Compound & System & Theory & Remark & Migration barrier Em (ε_biaxial = -2%, (001) plane) [eV] \\
\hline
ZnO & migration of the bromine interstitial, path: the lowest for long-range travel, charge -1 & DFT-r2SCAN & a rival form or path lies close; it may have changed its form; not checked against measurements & 0.861 \\